Task: estimate the ωB97M-V//r2SCAN+rVV10 result for ClF₃ on fully dehydroxylated α-quartz SiO₂(0001), closed by siloxane bridges (intact molecule, surface coverage 0.70 nm^-2) (remark: not checked against measurements).
Answer: adsorption energy (negative if bound) -0.32 eV